DFT results

| crystal | space group | system | theory | remark | work function [eV] |
|---|---|---|---|---|---|
| HfVS2Se2 | - | sheet | optPBE-vdW | doubtful | 5.72 |
| Ir2Ni | - | (001)-oriented film, ~12 Å slab cut parallel to {110} of the cubic parent structure, with Pd occupying the outermost Ir sites | DFT (LDA) | - | 4.64 |
| Pd4AgSn | - | (100)-oriented film, thickness: approx. 8 Å, indexing: ordered cell | DFT-r2SCAN | - | 4.41 |
| HfCu4Zn4 | I4/mmm | (100) surface plane, d_slab = 8.4 Å | r2SCAN+SOC | - | 4.55 |
| titanium monoaluminide | R-3m | (0001) surface plane, d_slab = 9.1 Å | DFT-PBEsol | - | 4.46 |
| VPtSe3Te | Pm | sheet, 2 layers | DFT (LDA) | doubtful | 5.12 |
| CoNiSi | Pnma | (110) surface, 5.9 Å film | HSE03 | - | 4.61 |
| MoGeSi | P4/mmm | (110) surface plane, d_slab = 4.6 Å | DFT-HSE06 | - | 4.47 |